Computed values

PtTa on amorphous Al2O3 / r2SCAN meta-GGA (remark: a learned potential made the glass; this method failed a lab check: effective work function on HfO₂) / metal gate effective work function 4.30 eV
Ir3Al/Al2O3 interface / r2SCAN meta-GGA (remark: a learned potential made the glass; this method failed a lab check: effective work function on HfO₂) / metal gate effective work function 4.51 eV